Simulation summary

rhombohedral Ti3NbC2N2 [R3m, No. 160] | PET-MAD-S 1.6 (machine-learned potential) | average volume per atom: 10.2 Å^3/atom
monoclinic YAg7Al5 [C2, No. 5], Ga incorporated on the Al sublattice (next to 6 Ag and 4 Al), 1/10 substitution | SevenNet-0 (machine-learned potential) | substitution energy: 0.08 eV
Au2CuSn3 [P312], neutral Sn interstitial, 36-atom cell, from the pure elements | r2SCAN meta-GGA | formation energy E_f: 1.26 eV
monoclinic In4AlP2Sb3 [C2, No. 5], (100)-oriented surface, 14.6 Å slab | PBEsol+D3 | electron affinity χ: 3.32 eV
tetragonal ordered Ag2Te0.5Se2.5 [I4/m, No. 87], (110)-oriented surface, 18.5 Å slab | optB88-vdW | DOS near E_F (about ±0.2 eV): 0.507 states/eV per atom
orthorhombic BaTi2Nb2O6 [Cmmm, No. 65], F incorporated on the O sublattice (6-fold site), 1/18 substitution | DFT (PBEsol) | substitution energy: -0.25 eV
tetragonal BaPt2As [I-42d, No. 122], (110)-oriented surface, 5.5 Å slab | DFT (PBEsol) | calculated band gap E_g: 0.00 eV
rhombohedral OsTlO3 [R-3, No. 148], (10-11)-oriented surface, 9.0 Å slab | HSE12s+SOC | calculated band gap E_g: 0.87 eV